1. Mg$_5$Ga$_2$Sn intermetallic in P4/mmm, tetragonal: r²SCAN hyperbolic bandwidth 0.00 eV, C* value in CIELAB colour space 2, CIELAB L* 89, redness (a*) 1, b* -1, minimum ħω_p over polarizations 7.34 eV
2. K2AcNb3O9 in P4/mmm: r²SCAN electrical resistivity due to phonon scattering at 300 K along the least resistive direction 25.91 uOhm cm, ρ$_{max}$/ρ$_{min}$ over crystal directions 4.15, ρ$_{ph}$(77 K) from Ziman's formula with r2SCAN 2.63 uOhm cm, r2SCAN phonon-limited TCR at 300 K 0.451 % per K, electron transport lifetime τ$_{tr}$ at 300 K (Drude model, r2SCAN) 13.5 fs, Drude plasma frequency calculated with r2SCAN 3.23 eV
3. AuPbBi intermetallic in F$\bar{4}$3m, cubic: GGA-PBEsol V/N 27.8 Å³/atom
4. ScPt intermetallic in Cmcm, orthorhombic: r²SCAN density ρ 10.72 g/cm³, E$_{compound}$ − E$_{competing}$ phases 37 meV per atom, cohesive energy of the solid 6.14 eV/atom, DOS at E$_F$ 0.71 per eV per atom